DFT results

C3Si in Pmma, +3% biaxial strain in the (001) plane
functional: r²SCAN-L
calculated bandgap energy: 0.97 eV

Sc2O3 in Pbca
functional: HSE06
calculated bandgap energy: 5.72 eV
observed: Sc2O3 (Ia-3): band gap 6.0 eV (approximate)

hexagonal WC in P-6m2, +1.5% biaxial strain in the (11-20) plane, other dimensions held
functional: r²SCAN
calculated bandgap energy: 0.00 eV
observed: unstrained WC (P-6m2): band gap 0 eV (a metal, no gap)

trigonal KNaPH in P3m1, ε_[11-20] = -1.5%, uniaxial
functional: HSEsol
calculated bandgap energy: 1.74 eV